tetragonal MgCu2Zn4 (#139), (100) face, 9.5 Å thick layer / GGA-PBEsol (remark: doubtful) / work function 4.09 eV
tetragonal La3Ni2N3P2 (#139), (100) face, 3.8 Å thick layer / vdW-DF3-opt2 / work function 2.89 eV
Ti4MoC4 (I4/m), (001) surface, 4.3 Å film / r²SCAN / work function 3.75 eV
tetragonal YZnNiGe2 (#119), (100) face, 6.0 Å thick layer / r²SCAN+rVV10 / work function 4.18 eV
tetragonal WCr4 (#87), (110) face, 9.2 Å thick layer / LDA / work function 4.13 eV
tetragonal Ca4Ir (#141), (001) face, 6.1 Å thick layer / r²SCAN / work function 2.98 eV
monoclinic Zr3C2O (#12), (010) face, 4.9 Å thick layer / BEEF-vdW / work function 3.21 eV
cubic TaRhCoZn (#216), (110) face, 6.4 Å thick layer / LDA / work function 4.68 eV